compound & space group & system & functional & remark & result \\
\hline
tetragonal FeMnPd$_{2}$ & I4/mmm & - & r²SCAN & not the ground state & N(E) within ~0.2 eV of E$_{F}$ 0.575 states/eV per atom; average Fermi velocity 3.992 10⁵ m/s; electron spin polarization in an energy window around E$_{F}$ -62.88 %; shear modulus (VRH average) 55.68 GPa; Hill-averaged Young's modulus 149.2 GPa; elastic modulus C$_{11}$ 205.0 GPa \\
monoclinic B$_{3}$Hf$_{2}$Nb$_{2}$ & C2/m & +1% (001) biaxial strain & optPBE-vdW & - & N(E) within ~0.2 eV of E$_{F}$ 0.478 states/eV per atom \\
hexagonal S$_{2}$Sn & P$\bar{6}$m2 & same cell size and shape as MoS$_{2}$ & r²SCAN+D3(BJ) & - & N(E) within ~0.2 eV of E$_{F}$ 0.332 states/eV per atom; average Fermi velocity 3.884 10⁵ m/s \\
tetragonal CoLaPb & P4/nmm & - & TM & - & N(E) within ~0.2 eV of E$_{F}$ 0.741 states/eV per atom; electron spin polarization in an energy window around E$_{F}$ -16.18 %; max. atomic spin moment m$_{s}$ 1.388 μ_B \\
trigonal Co$_{3}$CuInSn & P3m1 & - & PBEsol+SOC & - & N(E) within ~0.2 eV of E$_{F}$ 0.632 states/eV per atom \\
Nb5WSi4 & P4/mmm & - & PBEsol & - & N(E) within ~0.2 eV of E$_{F}$ 0.684 states/eV per atom \\
1T-PdSe$_{2}$ & - & uniaxial [0001] strain of -1.2% & HSE06 & - & N(E) within ~0.2 eV of E$_{F}$ 0.294 states/eV per atom; average Fermi velocity 5.119 10⁵ m/s \\
hexagonal Hf$_{2}$S & P6$_{3}$/mmc & +1.5% shear deformation between [0001] and [11$\bar{2}$0] & BLYP & - & N(E) within ~0.2 eV of E$_{F}$ 0.464 states/eV per atom \\
HgSnAs2 & Cm & - & PBEsol+D3 & - & N(E) within ~0.2 eV of E$_{F}$ 0.228 states/eV per atom; average Fermi velocity 4.363 10⁵ m/s \\
ZrMo2SiC4 & P3m1 & -0.5% biaxial strain in the (11-20) plane & PBEsol & - & N(E) within ~0.2 eV of E$_{F}$ 0.338 states/eV per atom; elastic strain energy 0.582 meV atom⁻¹; mean in-plane stress σ$_{∥}$ (positive = tensile) -1.401 GPa \\
SrCaPd2Sn4Si2 & C2 & - & r²SCAN-L & - & N(E) within ~0.2 eV of E$_{F}$ 0.358 states/eV per atom \\
WMo5N3 & P3m1 & - & HSE06 & - & N(E) within ~0.2 eV of E$_{F}$ 0.385 states/eV per atom; shear modulus (VRH average) 107.7 GPa; Hill-averaged Young's modulus 293.6 GPa; elastic modulus C$_{11}$ 529.4 GPa; elastic modulus C$_{12}$ 299.1 GPa; elastic modulus C$_{13}$ 233.5 GPa \\